Calculated properties

r²SCAN run on silicon-I, complex formed by a substitutional Au atom and a Cr interstitial, net spin moment: 3 μB for charge 0, 4 μB for charge -1 (remark: one charge would lose its carrier to a band; such values missed their lab check) finished: emission width at 0 K (hole capture at charge -1) = 0.09 eV
r2SCAN ΔSCF on r2SCAN+rVV10 geometries run on bare β-Si3N4(10-10), surface Si atom (bonded to 3 N, and to C of the adsorbate; 0.4 Å above the adsorbate-free surface's top heavy atom) beside intact adsorbed acetic acid, coverage 0.76 per nm² (remark: its lab check passed, but had no case like this; at best metastable, as a reacted form is lower; a bond of the surface opens) finished: core-level Si 2p3/2 binding energy (from the vacuum level of the adsorbate-free surface, calibrated to one measured line) = 107.03 eV, core-level Si 2p3/2 binding-energy shift (relative to the substrate's own line) = -0.35 eV, initial-state part of the Si 2p3/2 shift (relative to the substrate's own line) = -0.39 eV, final-state (screening) part of the Si 2p3/2 shift (relative to the substrate's own line) = 0.04 eV
r2SCAN on HSE06 geometries run on monoclinic gallium oxide, Os at the Ga position, charge +1, spin 1, on the Ga site with 6 O at a mean 2.00 Å, about Cs symmetry, nucleus: O with 3 Ga at 1.90 to 2.17 Å and 1 Os at 1.98 Å, 1.98 Å from the atom with the most spin finished: quadrupole coupling eQVzz/h of ¹⁷O = -2.43 MHz, net spin on the atom (in its Voronoi cell) = 0.088 electrons
BEEF-vdW on rev-vdW-DF2 geometries run on uncoated rutile-phase TiO₂(110), ordered monolayer of the alcohol C12H26O (R-OH → RO* + H*, R = dodecyl, H* on a surface anion), coverage 5.23 molecules nm⁻², 2 per surface cell (remark: not checked against measurements; sensitive to the slab's thickness; not every molecule is bonded to the surface; protons moved, so the layer isn't quite the equation's product) finished: reaction energy per molecule (from the uncoated surface and the gas, negative if favourable) = -1.35 eV
HISS run on interstitial O in non-crystalline In-Ga oxide of metal ratio In:Ga = 3:1, site-averaged (remark: a learned potential made the glass; not checked against measurements; it may sooner change its charge at most sites; a lower hop is often missed) finished: lowest single-hop barrier (charge 0, the O-O bond passes to another pair of O) = 1.81 eV
ωB97M-V/C-PCM//B3LYP-D4 run on HF-induced Si–H bond breaking in the silicon model cluster Si(SiH₃)₃–H in water, 6 additional explicit water molecules, 1 M etchant, associative mechanism (remark: this method missed its lab check) finished: Gibbs energy of the reactant complex relative to the separated reactants (25 °C) = 33.6 kJ/mol, Gibbs energy of the intermediate relative to the separated reactants (adduct, 25 °C) = 99.5 kJ/mol, Gibbs energy of the second transition state relative to the separated reactants (Si-H breaks and H transfer, 25 °C) = 107.9 kJ/mol, Gibbs energy of the product complex relative to the separated reactants (25 °C) = -18.8 kJ/mol
harmonic transition-state theory on optB88-vdW//rev-vdW-DF2 run on reaction Rh(cod)(Cp)* → Rh(cyclo[CCH₂CH₂CHCHCH₂CH₂CH])(Cp)* + H* on Rh(211), cod: 1,5-cyclooctadiene (remark: the same calculation in rev-vdW-DF2 missed its lab check on barriers; an adsorbate's ring lies on the surface, and has nearly left its metal) finished: log10 of the forward rate constant in s⁻¹ (200 °C) = 9.5, log10 of the forward rate constant in s⁻¹ (300 °C) = 10.2, log10 of the forward rate constant in s⁻¹ (400 °C) = 10.6, log10 of the backward rate constant in s⁻¹ (300 °C, per site at unit coverages) = -4.4
ωB97X-D3(BJ) run on gaseous Hf(CF3)(NMe2)3⁻, doublet, anion of: tris(dimethylamido)(trifluoromethyl)hafnium (remark: the ion is at best metastable) finished: Hirshfeld charge on the Hf atom = 0.48 e, Hirshfeld charge on the trifluoromethyl ligand = -0.50 e, least positive Hirshfeld charge on one dimethylamido ligand = -0.37 e, most positive Hirshfeld charge on one dimethylamido ligand = -0.29 e, Hirshfeld spin population on the Hf atom = 0.76, Hirshfeld spin population on the trifluoromethyl ligand = 0.07
r2SCAN+rVV10 run on polar orthorhombic (Pca21) ZrO₂ with La on 3.12% of the cation sites and H on 1.56% of the anion sites, fully relaxed, one Zr₃₁LaO₆₃H SQS, uniform switching through the tetragonal P4_2/nmc structure finished: volume per cation site (at the transition state) = 34.31 Å³, theoretical band gap (at the transition state) = 4.5 eV
ωB97X-D3(BJ) run on the reactant complex of the gas-phase oxidative addition RhCl3 + HBr → RhHBrCl3, singlet (remark: a ground state's spin is unsure) finished: entropy at 298 K and 1 bar relative to the separated reactants = -123.2 J/(mol K)
r2SCAN+rVV10 run on atomic chlorine adsorbed on suspended monolayer 2H-WS₂ subjected to 4% equibiaxial tension finished: most stable charge with Fermi level in mid gap = 0.00 e
r2SCAN+rVV10 run on O₂Si≡Si• centre near the SiO₂/Si(111) interface, 1.4 Å into the amorphous SiO2 from interface 1, total charge 0, reaction: Si• + HF → Si-F + H (remark: one path at one site in one model; not checked against measurements) finished: reaction energy from separated reactants to separated products = -0.75 eV